- C8H10N4NiO6 in P21/c: r2SCAN+rVV10 avg. Bader charge (Ni) 1.33 e, avg. Bader charge (C) 0.92 e, avg. Bader charge (O) -1.26 e, avg. Bader charge (N) -1.33 e, avg. Bader charge (H) 0.42 e
- NiAsO2 in R-3m: r2SCAN+U reflectance at a wavelength of 450 nm 38 %, reflectance at a wavelength of 550 nm 48 %, reflectance at a wavelength of 633 nm 51 %, reflectance at a wavelength of 650 nm 51 %